Calculated properties

When diffusion of interstitial Pt in 4H-SiC (neutral) is calculated with hybrid DFT (HSE06), the migration barrier (within the (0 0 1) plane) is 0.85 eV.
We ran hybrid DFT (HSE06) on diffusion of interstitial Br in corundum Al2O3 (+1 charge state) and found that its migration barrier (in all three dimensions) is 1.61 eV.
When N migration by the vacancy mechanism in GaAl3N4 (Cm) (charge: -3, path: the easiest) is calculated with HSE06 on a learned potential's paths, the migration barrier is 3.02 eV.
We ran r2SCAN on a learned potential's paths on V_O migration in ordered Hf0.875Zr0.125O2 (I-4m2, tetragonal) (ion charge: -2, path: the easiest) and found that its migration barrier is 0.35 eV.
When H migration by the interstitial mechanism in BN (F-43m) (zinc-blende, charge +1) is calculated with hybrid DFT (HSE06), the migration barrier (in all three dimensions) is 0.37 eV.
When V_O migration in ordered Hf0.75Zr0.25O2 (P1, triclinic) (ion charge: -2, path: the easiest) is calculated with HSE06 on a learned potential's paths, the migration barrier is 0.64 eV.
When diffusion of interstitial Au in AlAs (+1 charge state) is calculated with hybrid DFT (HSE06), the migration barrier (in all three dimensions) is 0.18 eV.
We ran RPA+ on HSE06's orbitals on S migration by the interstitial mechanism in HfO2 (polar orthorhombic, charge +2) (remark: this method missed its lab check) and found that its migration barrier (along [0 0 1]) is 1.24 eV.
We ran RPA+ on HSE06's orbitals on diffusion of interstitial Ta in Ge (+2 charge state, unpaired electrons: 3) (remark: The program warned of gap_may_close) and found that its migration barrier (in all three dimensions) is 1.43 eV.
We ran HSE06 on a learned potential's paths on Ag migration by the interstitial mechanism in La3AgGeS7 (P63) (charge: 1, path: the easiest) and found that its migration barrier is 0.28 eV.
When diffusion of interstitial Sn in orthorhombic YF3 (+4 charge state) is calculated with hybrid DFT (HSE06), the migration barrier (along [0 1 0]) is 1.34 eV.
We ran r2SCAN on a learned potential's paths on Sr migration by the interstitial mechanism in Sr3Co(CN)3 (P63/m) (charge: 2, path: the easiest) and found that its migration barrier is 0.88 eV.